## a-Ga2O3, Ga atom (neighbours O at 1.87, 2.00, 2.05 and 2.06 Å; H at 1.52 Å; nearest metal Ga at 3.03 Å; 1.52 Å from the defect) at an O vacancy with one H 2.5 Å away (charge -1; as H on metal; the missing O was bonded to 3 Ga; the metals nearest to the vacant site are Ga at 1.1 Å, Ga at 1.6 Å, Ga at 2.5 Å, Ga at 3.1 Å and Ga at 3.4 Å)
LAK ΔSCF on r2SCAN geometries results
remark: not checked against measurements; a learned potential made the glass; metals trap two of the electrons; without the cell's charged background, about 0.2 eV higher per unit of positive charge
Ga 2p core-level binding energy shift relative to the Ga average in the defect-free film: -0.48 eV

## amorphous In-Ga-O with In:Ga = 1:1, Ga atom (with a share of the trapped electrons; neighbours O at 1.87, 1.95 and 1.96 Å; nearest metal In at 3.06 Å; 1.57 Å from the defect) at an O vacancy (charge 0; the missing O was bonded to 3 In and 1 Ga; nearest metals Ga at 1.6 Å, In at 2.1 Å, In at 2.3 Å, In at 2.6 Å and In at 3.2 Å)
LAK ΔSCF on r2SCAN geometries results
remark: not checked against measurements; a learned potential made the glass
Ga 2p core-level binding energy shift relative to the Ga average in the defect-free film: -0.82 eV